DFT results

| Compound | Case | Functional | Remark | Shift of the metal/oxide barrier for electrons (positive toward higher effective work function) [eV] |
|---|---|---|---|---|
| La on Ta's site in a stack of amorphous Ta2O5 between TiN(001) electrodes with 5.2 more O per nm² | 2.9 Å from the electrode's outer plane at interface 1, at a site bonded to 1 N + 6 O, 8.6×10¹³ per cm² | LAK | one site in one model; includes a wider rearrangement of the stack; another form of the defect shifts it differently; only its sign was checked against measurements | 0.04 |